B3LYP-D4/C-PCM with 12 explicit outer waters run on aqueous-phase [CoBr(H₂O)₅]+, geometry: octahedral, multiplicity: 4 finished: mean Co–Br bond distance = 2.640 Å, average Co–OH₂ bond length = 2.146 Å, number of hydrogen bonds donated to outer-sphere water molecules = 10, count of accepted hydrogen bonds from outer-sphere water = 6